Calculated properties

1. CrOCl in Pmmn, #59: r2SCAN+rVV10 calculated minimum vertical gap between the valence and conduction bands 1.72 eV; vs measured: band gap 3.2 eV
2. NaCsH2 in Cmcm, #63: r2SCAN shear modulus of elasticity 8 GPa, elastic modulus 20 GPa
3. ScCo5 in Cmmm: r2SCAN formation energy per atom -0.10 eV/atom
4. InNb2TiB4 in P-6m2, #187: PBE magnetization M 0.00 μB/atom
5. Ir2VGa in I4/mmm: r2SCAN site magnetic moment (max.) 0.30 Bohr magnetons, μ_0M 0.06 T, magnitude of the spin polarization at the Fermi level 61 %, energy of the lowest non-ferromagnetic order relative to the ferromagnetic state 1 meV per magnetic atom
6. Sn2BO3Br in P321, #150: PBE formation energy per atom -1.60 eV/atom
7. TcCoDy2O6 in P2_1/c, #14: r2SCAN formation energy per atom -2.69 eV/atom
8. Ca2Rb2Cs3Cl9 in I4/mmm, #139: r2SCAN+rVV10 V/N 35.2 Å³ per atom
9. WSr3O6 in Cc, #9: r2SCAN magnetization M 0.00 μB/atom
10. VBaLiO4 in P6_3, #173: r2SCAN+rVV10 magnetization M 0.00 μB/atom
11. RhBaPF in P4/nmm, #129: PBE V/N 19.9 Å³ per atom
12. CuLi2N in P6/mmm, #191: HSE06 calculated minimum vertical gap between the valence and conduction bands 1.08 eV